crystal	functional	remark	ΔE_seg (reference: most stable solute site in bulk Ru, negative = segregation favored) [eV]
Zn diffusion along the (20-21)[1-210] symmetric tilt grain boundary in hcp Ru	DFT-r2SCAN	this method missed its lab check	-0.75